Calculated properties

When a Na2HgSnSe4(100) slab [I-4] (16.8 Å film) is calculated with r2SCAN+D3(BJ), the electron affinity is 4.23 eV.